DFT results

When the band of the antisymmetric C-H stretch of CH3 bonded to Al (4 modes per cell) at the reacting site after the step O-SiMe3* + AlMe3 → O-AlMe2* + SiMe4 (earlier: SiMe3(NMe2) binds at O-H and loses NMe2 as HNMe2) on hydroxyl-terminated α-Al2O3(0001) (15.3 μ-OH/nm²) (1.4 nm² cell) is calculated with PBEsol (remark: the product may have lower forms), the average length of the stretching bonds is 1.107 Å.
We ran PBEsol on the band of the In-C stretch of CH3 bonded to In (one mode per cell) at the reacting site after the step InMe3 → InMe2* + Me* on clean (110) surface of molybdenum (1.1 nm² cell) (remark: the product may have lower forms) and found that its average length of the stretching bonds is 2.151 Å.
We ran PBEsol on the band of the antisymmetric Hf-O stretch of O bonded to C and Hf (one mode per cell) at the reacting site after the step O-H* + Hf(OEt)4 → O-Hf(OEt)3* + EtOH on α-cristobalite SiO2(101) with a single-silanol density of 4.9 nm⁻² (1.6 nm² cell) (remark: the product may have lower forms) and found that its average length of the stretching bonds is 1.921 Å.
We ran PBEsol on the band of the symmetric C-H stretch of CH2 bonded to C and N (3 modes per cell) at the reacting site after the step Si-H* + Hf(NEt2)4 → Si-Hf(NEt2)3* + HNEt2 on (2×1)-reconstructed Si(100) surface with each dimer atom capped by a single H (1.2 nm² cell) (remark: the product may have lower forms) and found that its average length of the stretching bonds is 1.115 Å.
We ran PBEsol on the band of the antisymmetric Hf-O stretch of O bonded to two Hf (mixed with the antisymmetric Hf-O stretch of O bonded to three Hf; one mode per cell) at the reacting site after the step O-H* + O-Hf(OH)3* → (O)2Hf(OH)2* + H2O (earlier: HfCl4 binds at O-H and loses Cl as HCl, then H2O replaces the grafted group's Cl with OH, releasing HCl (three times)) on hydroxylated monoclinic HfO2(-111), with 2.3 terminal OH and 2.3 bridging OH per nm² (1.3 nm² cell) (remark: the product may have lower forms) and found that its average length of the stretching bonds is 1.918 Å.
When the band of the Ge-Cl stretch of Cl bonded to Ge (one mode per cell) at the reacting site before the step MoO2Cl* → MoO2* + Cl* (earlier: MoO2Cl2 dissociates at its bond to Cl) on p(2×2) buckled-dimer reconstruction of clean Ge(100) (1.3 nm² cell) is calculated with rev-vdW-DF2, the average length of the stretching bonds is 2.219 Å.
We ran rev-vdW-DF2 on the band of the antisymmetric Si-N stretch of NH2 bonded to two Si (mixed with the bend of NH bonded to two Si; 2 modes per cell) at the reacting site after the step N-MoF5* + NH3 → N-MoF4(NH2)* + HF (earlier: MoF6 binds at N-H and loses F as HF; one surface proton had also moved) on (0001) surface of β-Si3N4 bearing 6.0 NH2 and 6.0 NH per square nanometer (1.5 nm² cell) (remark: the product may have lower forms) and found that its average length of the stretching bonds is 1.835 Å.
When the band of the C-H stretch of CH3 bonded to N (mixed with the antisymmetric C-H stretch of CH3 bonded to N; the 2nd highest in wavenumber of 3 such; one mode per cell) at the reacting site after the step O-H* + Hf(NMe2)4 → O-Hf(NMe2)3* + HNMe2 on saturated AlN(10-10) with one Al–OH bond per topmost Al and one N–H bond per topmost N (0.9 nm² cell) is calculated with r²SCAN+rVV10 (remark: the product may have lower forms), the average length of the stretching bonds is 1.102 Å.
We ran r²SCAN+rVV10 on the band of the antisymmetric Mo-F stretch of F bonded to two Co and Mo (mixed with the symmetric Co-F stretch of F bonded to two Co and Mo; one mode per cell) at the reacting site after the step MoF6 → MoF5* + F* on bare Co(0001) (0.8 nm² cell) (remark: the product may have lower forms) and found that its average length of the stretching bonds is 2.140 Å, its interatomic force constant along the bond axis, from the Cartesian Hessian is 4.0 eV/Å² and its fraction of the band's vibrational character from the assigned motion is 52 %.